When Sb at the Te position (Sb_Te) in KLiTe (space group P4/nmm, #129) is calculated with the study of a defect (r2SCAN+rVV10, against HSE06's band edges), the defect-related photoluminescence (PL) peak energy is 1.61 eV and the classical capture barrier is 1.46 eV.